First-principles data

Crystal; Case; Theory; Remark; Barrier height measured from the adsorbed state [eV]
clean C54-TiSi2(001) surface; reaction HfCp(NMe2)3 → Hf(C5H5)(NMe2)2* + NMe2* (HfCp(NMe2)3 = (cyclopentadienyl)tris(dimethylamido)hafnium), 1.57 nm² supercell; rev-vdW-DF2//r²SCAN+rVV10; "r2SCAN+rVV10 missed its lab check on barriers; a higher saddle may lie on the way; other bonds change too; the adsorbed molecule has a nearly broken bond; the slab has a lower form"; 0.00